First-principles data

Calculations on an N atom (bonded to 2 C and Ta; accepting an H bond from O; one of 2 alike) of intact adsorbed Ta(NMe2)5 on a-InGaZnO4 with OH coverage of 6.9 nm⁻² (coverage 0.86 per nm²) with HSE06 ΔSCF on r²SCAN+rVV10 geometries (remark: its lab check passed, but had no case like this; one small patch, and a learned potential made the glass; the surface is metastable, as it has a lower form; at best metastable, as a reacted form is lower) yield a core-level N 1s binding energy (from the vacuum level of the adsorbate-free surface, calibrated to one measured line) of 402.92 eV.
With transition-state theory on r²SCAN-D4//PBE0-D3(BJ), we obtain for the gas-phase reaction AsH2(tBu) → AsH + isobutane (remark: not checked against measurements; the products need a change of spin) a log10 of the high-pressure rate constant in s⁻¹ (200 °C) of -8.4, a log10 of the high-pressure rate constant in s⁻¹ (300 °C) of -4.6 and a log10 of the high-pressure rate constant in s⁻¹ (400 °C) of -1.9.
Calculations on one HF molecule in amorphous SiO2 of low density with transition-state theory on r²SCAN on r²SCAN+rVV10 geometries (remark: not checked against measurements; the glass is a bond-switching model; uncertain by an order of magnitude or more; a real film may be far more permeable; in some cells one of the path's saddles is unconfirmed, so the barrier may be too low, or a lower path may be missing) yield a log10 of the permeability in mol/(m s Pa) (dilute gas, 200 °C, median over 5 cells) of -13.1, a log10 of the permeability in mol/(m s Pa) (dilute gas, 400 °C, median over 5 cells) of -13.4 and a log10 of the permeability in mol/(m s Pa) (dilute gas, 900 °C, median over 5 cells) of -13.4.
Calculations on the ligand transfer F* + Hacac → acac* + HF, which hands acac to a top Al atom (originally bonded to 3 O and 3 F) on fluorinated α-Al2O3(0001), θ(F) = 15.3 nm⁻² (1.37 nm² cell) with r²SCAN+rVV10 (remark: a surface atom is also pulled from its site; the product has a lower form) yield a length of the new O-Al bond in the product of 1.91 Å.
Calculations on the formation of CH3CH2CH2CH* and an adsorbed hydrogen atom from CH3CH2CH2CH2* on silicon-terminated C49-type TiSi2(021) (Miller indices for a < c < b) with RPBE//rev-vdW-DF2 yield an activation barrier from the adsorbed reactant of 0.92 eV.
With ωB97X-D3(BJ), we obtain for gaseous CH3OC(CH3)O a dipole moment of 1.90 D.
Calculations on an N atom (bonded to 2 C and Hf, and to Zr of the surface; one of 2 alike) of intact adsorbed HfCp(NMe2)3 on bare monoclinic ZrO2(-111) (coverage 0.75 per nm²) with HSE06 ΔSCF on r²SCAN+rVV10 geometries (remark: its lab check passed, but had no case like this) yield a core-level N 1s binding energy (from the vacuum level of the adsorbate-free surface, calibrated to one measured line) of 402.87 eV.
With HISS, we obtain for a-In-Ga-Zn-O (In:Ga:Zn = 1:4:1) containing an F_i defect (at a site where it rests at charge -1 as a fluoride ion, with F bonded to Ga at 1.94 Å, In at 2.32 Å, Fermi level at the conduction band minimum, against ½F2) (remark: a learned potential made the glass; not checked against measurements; one site in one model) a formation energy (charge -1) of -3.86 eV.
Calculations on a (100)-cut slab of B1-MgO (Fm-3m) with 8 cationic layers and vacuum on both sides (2×2 cell, with 2 × (O replaced by NH) on each face per 35 Å² cell) with r²SCAN on r²SCAN+rVV10 geometries (remark: not checked against measurements) yield a surface energy (mean of both faces, relative to the crystal and free NH3 and H2O at 0 K) of 2.74 J/m2, an energy relative to the bulk rock salt (Fm-3m) phase and free NH3 and H2O at 0 K of 374.2 meV per cation and an energy change from the bare film (per O replaced by NH, taking up NH3 and giving off H2O, negative if favorable) of 1.793 eV.
With DFT (r2SCAN), we obtain for an In atom (bonded to 4 O; to 5 O without the defect; 2.58 Å from the defect) at an O vacancy (charge +2; the missing O was bonded to 4 In; nearest metals In at 2.1 Å, In at 2.4 Å, In at 2.5 Å, In at 2.6 Å and Zn at 3.7 Å) in amorphous indium gallium zinc oxide with an atomic ratio of In:Ga:Zn = 5:1:3 (remark: such values missed their lab check, which had only other elements; a learned potential made the glass) a quadrupole coupling C_Q of ¹¹⁵In of 328 MHz and a field-gradient asymmetry η of 0.38.
With ωB97M-V/SMD//B3LYP-D4 with 12 explicit outer waters, we obtain for aqueous [Ga(C2F3O2)(H2O)5]²⁺ (octahedral, singlet, ligand bound by 1 carboxyl O; ligand, in any protonation state: trifluoroacetate) a total intrinsic atomic orbital charge on the outer waters of 0.79 e.
Calculations on a-In-Ga-Zn-O (In:Ga:Zn = 3:2:1) containing an H_i defect (174-atom sample no. 6) with r²SCAN + transition-state theory (remark: a learned potential made the glass; the activation energy is too high, to judge by measurements) yield a log10 of the defect's diffusivity in cm²/s (charge +1, at 100 °C) of -15.5, a log10 of the defect's diffusivity in cm²/s (charge +1, at 200 °C) of -12.6, a log10 of the defect's diffusivity in cm²/s (charge +1, at 300 °C) of -10.7 and a log10 of the defect's diffusivity in cm²/s (charge +1, at 400 °C) of -9.4.